Calculations on the (210) facet of tetragonal Ti2NbBi (P4_2/mmc) with r²SCAN yield a work function of 3.9 eV.